Simulation summary

ωB97M-V//ωB97X-D3(BJ) predicts that gaseous Ni(OH)(hfac)⁺ (doublet, cation of: (hexafluoroacetylacetonato)(hydroxo)nickel) (remark: a ground state's spin is unsure; spin-contaminated) has an Eel(quartet) − Eel(doublet) of 0.04 eV.

ωB97M-V//ωB97X-D3(BJ) gives gaseous Co(MeCp)(C4H6)⁻ (doublet, rearranged, anion of: (butadiene)(methylcyclopentadienyl)cobalt) (remark: a ground state's spin is unsure) an Eel(quartet) − Eel(doublet) of 0.11 eV.